DFT results

Calculations on La₂MnIr₄As₃ [P-4m2, No. 115] with DFT-r2SCAN yield a states at Fermi level with spin-orbit coupling of 0.48 per eV per atom.

With DFT-r2SCAN, we obtain for Zr₅Ni₄Al [P4/m, No. 83] a volume of 17.0 Å³ per atom.

Calculations on LuTl₃ [Pm-3m, No. 221] with DFT-r2SCAN yield a plasma frequency of 7.02 eV, a rms Fermi velocity of 10.1 ×10⁵ m/s and a resistivity times mean free path of 10.8 ×10⁻¹⁶ Ω m².

With DFT-r2SCAN, we obtain for Sc6PtSn2 [P-62m] a nearest neighbours (Sc–Pt) of 2.71 Å and a nearest neighbours (Sc–Sn) of 3.03 Å.

Calculations on Sr₂La₂MgMnO₈ [C2/m, No. 12] with r²SCAN+U yield an elastic constant (C11) of 248 GPa, an elastic constant (C12) of 89.9 GPa, an elastic constant (C13) of 90.3 GPa, an elastic constant (C22) of 264 GPa, an elastic constant (C23) of 69.2 GPa and an elastic constant (C33) of 261 GPa.

With DFT-r2SCAN, we obtain for VIrAl₂ [P4/mmm, No. 123] a volume of 14.2 Å³ per atom.

With DFT-r2SCAN, we obtain for MgCr₂S₄ [Fd-3m, No. 227] an other spins edge below the valence band top of 0.21 eV and an other spins edge above the conduction band bottom of 0.19 eV.

Calculations on C₁₀H₁₀Cl₂O₃ [P2₁, No. 4] with r²SCAN+rVV10 yield a distance to the next valence band of 0.00 eV.

Calculations on YSbO₃ [R3m, No. 160] with r²SCAN shifted to the HSE06 gap yield a refractive index at 589 nm (across c) of 2.00 and a refractive index at 589 nm (along c) of 1.93.

Calculations on BaGaAl [Cm] with DFT-r2SCAN yield a unscreened plasma energy of free electrons of 3.15 eV, a least unscreened plasma energy over polarisations of 2.20 eV, a lowest plasmon of 10.85 eV, a sunlight absorbed by an opaque piece of 50 %, a daylight through a 10 nm film of 27 % and a width of hyperbolic range of 0.00 eV.

Calculations on Fe₅Si [Cmmm, No. 65] with DFT-r2SCAN yield a reflectance (450 nm) of 49 %, a reflectance (550 nm) of 54 %, a reflectance (633 nm) of 58 % and a reflectance (650 nm) of 58 %.

With r²SCAN+rVV10, we obtain for TlAgNpBr6 [P-31c] a site moments (Np) of 2.99 μB.

Calculations on CaNTe [P2₁/c, No. 14] with r²SCAN+rVV10 yield a formation energy of -1.20 eV per atom.

With DFT-r2SCAN, we obtain for SrMg₂Ag₂ [I4/mmm, No. 139] (remark: metallic, and in good metals electrons carry most of the heat) a bulk over shear modulus of 2.86, a longitudinal sound speed of 3.68 km/s, a transverse sound speed of 1.80 km/s, a mean sound speed of 2.02 km/s, a Debye temperature of 206 K and a minimum lattice thermal conductivity of 0.47 W/(m K).

With DFT-r2SCAN, we obtain for La13Gd3O24 [P1] an elastic constant (C45) of 8.6 GPa, an elastic constant (C46) of 0.9 GPa and an elastic constant (C56) of 0.4 GPa.

Calculations on CaCr(CO₃)₂ [P-1, No. 2] with r²SCAN+U yield a volume of 11.2 Å³ per atom.

With r²SCAN+U, we obtain for MgCrPuO₆ [P-31c, No. 163] an other spins edge below the valence band top of 0.99 eV and an other spins edge above the conduction band bottom of 1.08 eV.

With DFT-r2SCAN, we obtain for Sc₁₂Co₅Bi [Immm, No. 71] a states at the Fermi level of 0.61 per eV per atom.

Calculations on HfTaAu [P4/nmm, No. 129] with DFT-r2SCAN yield a bulk modulus of 167 GPa.

Calculations on HfZrN₂ [P4/mmm, No. 123] with DFT-r2SCAN yield a volume of 11.8 Å³ per atom.

Calculations on Ba₂AuZn₃Ga₄ [P-4m2, No. 115] with DFT-r2SCAN yield a nearest neighbours (Au–Ga) of 2.63 Å, a nearest neighbours (Zn–Ga) of 2.63 Å and a nearest neighbours (Ba–Zn) of 3.48 Å.

With r²SCAN+rVV10 shifted to the HSE06 gap, we obtain for C₈H₁₀N₂O₇S [P-1, No. 2] a refractive index at 589 nm (at 25° from a) of 1.55, a refractive index at 589 nm (nearly perpendicular to the ab plane) of 1.81 and a refractive index at 589 nm (at 5° from b) of 1.85.

Calculations on NaHgCrCl₆ [P-31c, No. 163] with r²SCAN+U+rVV10 yield an electron density of states mass of 11 m_e, an effective density of conduction states at 300 K of 8.9e+20 per cm³, a distance to the next conduction band of its spin of 0.00 eV, a hole mass of 16 m_e, a hole density of states mass of 16 m_e and an effective density of valence states at 300 K of 1.5e+21 per cm³.

Calculations on C₁₆H₁₂O₄Sn [P-42₁c, No. 114] with r²SCAN+rVV10 yield an energy above hull of 417 meV/atom, a cohesive energy of 5.07 eV/atom, a density of 1.79 g/cm³ and a formation energy with spin-orbit coupling of -0.032 eV/atom.